Calculated properties

| formula | space group | functional | ordinary refractive index at 589 nm | refractive index at 589 nm for light polarized along c |
|---|---|---|---|---|
| CoCrSbO6 | #102 | r2SCAN+U shifted to the HSE06 gap | 2.72 | 2.98 |
| CsMnIn2Cl5 | I4/mcm | r2SCAN+U+rVV10 shifted to the HSE06 gap | 2.09 | 2.04 |
| ordered CsCeTe0.5S1.5 | #156 | r2SCAN+rVV10 shifted to the HSE06 gap | 2.22 | 2.13 |
| FeScF6 | #148 | r2SCAN+U shifted to the HSE06 gap | 1.51 | 1.52 |